Computed values

crystal, symmetry, method, remark, result
Sn3Ge3N8, R-3m, r2SCAN, -, mass per unit volume 7.063 g/cm³; mean nearest-neighbour distance 1.974 Å; unit cell dimension a 6.115 Å; average Sn-site bond length (6 nearest neighbors) 2.150 Å
Heusler TiCo2Sn, Fm-3m, LDA, "doubtful: the average over energy may be far from the value at the Fermi level itself, and can even change the other way", spin polarisation near the Fermi level -2.52 %